Calculated properties

crystal; symmetry; functional; result
Fe4(PO4)3; Cc; r2SCAN+U; "stiffness coefficient c11 166 GPa; stiffness coefficient c12 103 GPa; stiffness coefficient c13 76.0 GPa; stiffness coefficient c22 211 GPa; stiffness coefficient c23 93.5 GPa; stiffness coefficient c33 192 GPa"
Np3CaCs4O12; Im-3m, No. 229; r²SCAN; "E_above_hull 30 meV per atom; cohesive energy of the solid 5.44 eV/atom; density ρ 7.25 g/cm3; ΔHf (incl. SOC) -2.869 eV/atom"